Calculated properties

[DFT-PBE] VTaN2 (P-6m2, no. 187): formation energy = -1.11 eV per atom
[DFT-PBEsol] Ta2O5 (Pmmn, no. 59), (100) slab, 9.6 Å thick layer: ionization potential = 6.14 eV
[PBE+D3(BJ)] 3R-Ta2CS2, two-dimensional structure, 1-layer: cleavage energy = 0.63 J/m²
[PW91] YSc5N6 (P2/m), neutral Sc vacancy (site 1 of 3), 24-atom cell (remark: doubtful: the moment doesn't fit the electron count, so bands are partly filled on this k-mesh): net spin moment of the cell = 0.626 μB, largest spin moment on one atom = 0.104 μB